ZrSiO4 (I41/amd), interstitial Ru by r2SCAN with HSE06 band edges (remark: a lower state may be missing; less sure for a partly filled d or f shell; the host's gap may be too narrow) => (0/2-) transition level above the valence band 4.94 eV, (0/2-) transition level below the conduction band 1.51 eV
Co atom dissolved interstitially in amorphous Si₄O₅N₂, most stable site in each amorphous cell, cell-averaged by PBEsol on r2SCAN geometries (remark: not checked against measurements; a learned potential made the glass; charge or spin leaves the guest in some cells; an electronic state is unsure; inside a band) => (3+/2+) triple donor level above the valence band -1.12 eV
HZO (Pc), substitutional Rh impurity at the Hf site (Rh_Hf), total magnetization (μB): 1 for q = -4, 0 for q = -5, metastable minimum for q = -4 by DFT-HSE06 (remark: it has rearranged away from the named sites; one charge is never the lowest (negative U)) => (4-/5-) transition level above the valence band 4.59 eV, (4-/5-) transition level below the conduction band 1.02 eV
S₃SeZn₄ (P-43m), substitutional C impurity at the Se site (C_Se), alloy with ordered site occupancies by DD-RSH-CAM => (3+/2+) triple donor level above the valence band 0.74 eV, (3+/2+) triple donor level below the conduction band 2.97 eV, (2+/0) transition level above the valence band 0.82 eV, (2+/0) transition level below the conduction band 2.88 eV, (0/-) acceptor level above the valence band 1.36 eV, (0/-) acceptor level below the conduction band 2.35 eV
β-gallium oxide (C2/m), substitutional Au impurity at the Ga site (Au_Ga), Ga sublattice position coordinated by 6 O atoms, mean separation 2.00 Å, total spin magnetization 1 μB (charge state +1), 0 μB (charge state 0) by DFT-r2SCAN (remark: this method missed its lab check) => (+/0) donor level above the valence band 1.38 eV, (+/0) donor level below the conduction band 1.64 eV
diamond cubic silicon, complex formed by S on a lattice site and Zn on a lattice site (S_Si–Zn_Si), net spin moment: 1 μB for charge +1, 0 μB for charge 0 by HISS (remark: this method missed its lab check) => (+/0) donor level above the valence band 0.14 eV, (+/0) donor level below the conduction band 1.27 eV
monoclinic HfO2 (P21/c), interstitial C by DFT-HSE06 (remark: a lower state may be missing; the host's gap may be too narrow; this method missed its lab check) => (+/2-) transition level above the valence band 3.67 eV, (+/2-) transition level below the conduction band 2.05 eV
theta-alumina (C2/m), O vacancy (V_O), O sublattice position coordinated by 3 Al atoms, mean separation 1.83 Å, total spin magnetization 0 μB (charge state +2), 1 μB (charge state +1) by HISS (remark: one charge is never the lowest (negative U); this method missed its lab check) => (2+/+) double donor level above the valence band 4.36 eV, (2+/+) double donor level below the conduction band 3.48 eV